We ran DFT-r2SCAN on Nb2N (P63/mmc) and found that its (ρλ)_c is 25.25 10⁻¹⁶ Ω m².

When Pb4MgS3Se2 (I4mm) is calculated with DFT-HSE06, the formation energy from the elements is -0.72 eV/atom.

We ran evGW0@r2SCAN on BeCd$_{2}$Te$_{3}$ (P3m1) and found that its calculated band gap is 2.17 eV.

When Ba$_{2}$RhVO$_{6}$ (Fm$\bar{3}$m) is calculated with PET-MAD-S 1.6 (machine-learned potential), the incompressibility is 174 GPa.

When Mo5WH6 (P-62m) is calculated with MACE-MPA-0 (machine-learned potential), the formation energy from the elements is -0.02 eV/atom.

We ran v2-sregTM on Li$_{2}$B$_{2}$STe$_{2}$Se (C2) and found that its m$_{e}$* is 0.43 m0.

We ran DFT-r2SCAN on PtCuAsS$_{2}$ (Cmc2$_{1}$) and found that its DOS near E$_{F}$ (about ±0.4 eV) is 0.182 states/eV per atom and its max. Γ phonon freq. (computed cell) is 370.7 cm⁻¹.

When Zr2PdAu (Fm-3m) is calculated with DFT-PBEsol (remark: without LO-TO splitting), the highest optical phonon frequency at Γ is 172 cm⁻¹.